Simulation summary

CoNiAs2 [P-3m1, No. 164], -2.4% uniaxial strain along [11-20]
functional: vdW-DF2
computed band gap: 0.00 eV

Ga5InAs6 [P3m1, No. 156]
functional: PET-OMat-S (machine-learned potential)
shear modulus (Hill average): 34.09 GPa
Young's modulus (Hill average): 85.06 GPa
elastic constant C11: 105.8 GPa
elastic constant C12: 33.11 GPa
elastic constant C13: 27.43 GPa
elastic constant C33: 117.8 GPa

HCdOBr [P63mc, No. 186]
functional: MACE-MPA-0 (machine-learned potential)
volume: 17.4 Å³ per atom

ordered Ge0.25Si0.75 [P-4m2, No. 115], +2% biaxial strain in the (100) plane
functional: Tersoff (force field)
lowest optical phonon at the zone centre (negative if imaginary): 208.6 cm⁻¹

HfN (hafnium nitride) [P63/mmc, No. 194]
functional: PET-OMat-S (machine-learned potential)
elastic constant C44: 118.7 GPa
Poisson's ratio (Hill average): 0.248
longitudinal speed of sound in a polycrystal: 5.625 km/s
transverse speed of sound in a polycrystal: 3.256 km/s
elastic Debye temperature: 473.7 K
experiment: HfN (B1, Fm-3m): Debye temperature 421 K (calorimetric, computed per mole of metal atoms, not per mole of all atoms, low-temperature specific heat); HfN (cubic, Fm-3m): Poisson's ratio 0.25

B2 RuTa [Pm-3m]
functional: AM05
density of states within about 0.2 eV of the Fermi level: 1.561 states/eV per atom
mean Fermi velocity: 3.404 10⁵ m/s

Nb5CN4 [P-6m2, No. 187], at 12 GPa
functional: PBE
density of states within about 0.2 eV of the Fermi level: 0.280 states/eV per atom

cesium-I
functional: PBE+D3(BJ)
density of states within about 0.2 eV of the Fermi level: 1.281 states/eV per atom
mean Fermi velocity: 5.322 10⁵ m/s
shear modulus (Hill average): 0.78 GPa
Young's modulus (Hill average): 2.08 GPa
elastic constant C11: 2.53 GPa
elastic constant C12: 2.06 GPa
experiment: shear modulus 0.66 GPa (bcc), Young's modulus 1.72 GPa (bcc), C11 2.47 GPa (bcc, single crystal, 78 K), C12 2.06 GPa (cubic, single crystal, 78 K)

ZrTaNb2N4 [R-3m, No. 166], at 8 GPa
functional: PBEsol
lattice constant a: 3.101 Å
lattice constant c: 30.36 Å
density: 10.13 g/cm³
mean distance to the nearest neighbour: 2.175 Å
shortest distance from N to its first shell of neighbours: 2.153 Å
longest distance from N to its first shell of neighbours: 2.228 Å

GaN (gallium nitride) [Fm-3m, No. 225], on the lattice of ScN
functional: PBEsol
remark: doubtful
density of states within about 0.2 eV of the Fermi level: 0.104 states/eV per atom

Na2WO4 (sodium tungstate) [Fd-3m, No. 227]
functional: GLLB-SC
computed smallest direct gap: 7.604 eV

sellaite (magnesium fluoride), +3% biaxial strain in the (001) plane
functional: PW91
computed smallest direct gap: 6.543 eV
experiment: unstrained MgF2 (P42/mnm): band gap 12.2 eV